compound	system	theory	remark	shortest Rh_ads–Rh_surf distance [angstrom]	shortest interfacial C–Rh bond, adsorbate C to surface Rh [angstrom]	shortest interfacial Cl–Rh bond, adsorbate Cl to surface Rh [angstrom]	r_max(Rh–C), adsorbate-internal bonds [angstrom]	intra-adsorbate C–O bond length [angstrom]	intra-adsorbate Rh–Cl bond length [angstrom]
RhCl(CO)₂ on the (211) surface of rhodium precovered with 7.5 NH species per nm²	1.07 nm² of surface per periodic cell	rev-vdW-DF2	the layer rearranges into a higher form than its reference, and a lower one may exist; an adsorbed state may be short-lived	2.61	2.04	2.45	1.94	1.19	2.52